Computed values

dimerized Ge(100) (2×1) fully covered by OH/H pairs, one per dimer, with the OH groups in line along one side of the row, surface O atom (bonded to H and Ge, and to In of the adsorbate; 0.3 Å above the adsorbate-free surface's top heavy atom) beside reacted InMe3 (split into C2H6In (on O) and CH3 (on Ge)), surface coverage 0.78 nm⁻² by PBEsol ΔSCF on r²SCAN+rVV10 geometries (remark: its lab check passed, but had no case like this; other products may be lower) => core-level O 1s binding energy (from the vacuum level of the adsorbate-free surface, calibrated to one measured line) 536.76 eV
hydroxylated (001) face of monoclinic-phase HfO₂ bearing 7.6 bridging OH groups per square nanometer, O atom (bonded to N, and to Hf of the surface) of intact adsorbed N2O, surface coverage 0.95 nm⁻² by HSE06 ΔSCF on r²SCAN+rVV10 geometries (remark: its lab check passed, but had no case like this; less sure, as electrons probably drifted into a level that the hole pulls down) => core-level O 1s binding energy (from the vacuum level of the adsorbate-free surface, calibrated to one measured line) 540.93 eV, core-level O 1s binding-energy shift (relative to the substrate's own line) 5.62 eV
bare, unpassivated (0001) surface of the α polymorph of Al₂O₃, surface O atom (bonded to 3 Al, and to In of the adsorbate; 0.1 Å below the adsorbate-free surface's top heavy atom; one of 3 alike) beside intact adsorbed InCl3, surface coverage 0.73 nm⁻² by r²SCAN ΔSCF on r²SCAN+rVV10 geometries (remark: its lab check passed, but had no case like this) => core-level O 1s binding energy (from the vacuum level of the adsorbate-free surface, calibrated to one measured line) 536.16 eV, core-level O 1s binding-energy shift (relative to the substrate's own line) 0.82 eV, initial-state part of the O 1s shift (relative to the substrate's own line) 0.83 eV, final-state (screening) part of the O 1s shift (relative to the substrate's own line) -0.01 eV
clean Ta(110) surface, O atom (bonded to 3 Ta of the surface; one of 3 alike) of reacted RuO4 (split into ORu (on Ta) and 3 × O (on Ta)), surface coverage 0.81 nm⁻² by RPBE ΔSCF on r²SCAN+rVV10 geometries (remark: its lab check passed, but had no case like this; other products may be lower) => core-level O 1s binding energy (from the Fermi level, calibrated to one measured line) 530.57 eV
NiSi(010) (clean surface, Pnma indexing, b = shortest axis), O atom (bonded to C and Ti, and to Si of the surface; one of 3 alike) of intact adsorbed Ti(OMe)4, surface coverage 0.89 nm⁻² by r²SCAN ΔSCF on r²SCAN+rVV10 geometries (remark: its lab check passed, but had no case like this; the thin slab distorts; the surface is metastable, as it has a lower form; partly dissociated, with a bond stretched by over 18%) => core-level O 1s binding energy (from the Fermi level, calibrated to one measured line) 532.78 eV
clean hexagonal La₂O₃(0001), surface O atom (bonded to 4 La; 0.8 Å below the adsorbate-free surface's top heavy atom) beside reacted HCOOH (split into CHO2 (on La) and H (on O)), surface coverage 0.83 nm⁻² by PBEsol ΔSCF on r²SCAN+rVV10 geometries (remark: its lab check passed, but had no case like this; other products may be lower; a little less sure, as it converged slowly) => core-level O 1s binding energy (from the vacuum level of the adsorbate-free surface, calibrated to one measured line) 533.32 eV
hydroxylated SnO₂(110) surface of rutile carrying 4.7 terminal plus 4.7 bridging OH per nm², surface O atom (bonded to Sn, and to Ti of the adsorbate; level with the adsorbate-free surface's top heavy atom) beside the adsorbed product of the step O-H* + TiCl4 → O-TiCl3* + HCl, surface coverage 0.78 nm⁻² by HSE06 ΔSCF on r²SCAN+rVV10 geometries (remark: its lab check passed, but had no case like this; the product may have lower forms) => core-level O 1s binding energy (from the vacuum level of the adsorbate-free surface, calibrated to one measured line) 535.67 eV, core-level O 1s binding-energy shift (relative to the substrate's own line) -0.37 eV
fluorinated wurtzite ZnO(101̄0) (F coverage 11.9 nm⁻²), O atom (bonded to H and C, and to Zn of the surface; donating an H bond to O) of intact adsorbed EtOH, surface coverage 0.75 nm⁻² by PBEsol ΔSCF on r²SCAN+rVV10 geometries (remark: its lab check passed, but had no case like this; the surface is metastable, as it has a lower form) => core-level O 1s binding energy (from the vacuum level of the adsorbate-free surface, calibrated to one measured line) 538.72 eV, core-level O 1s binding-energy shift (relative to the substrate's own line) 1.53 eV